Simulation summary

[optB88-vdW] ordered Sn0.5Ge0.5Se0.5Te0.25S0.25 (No. 6): volume per atom = 28.6 Å³ per atom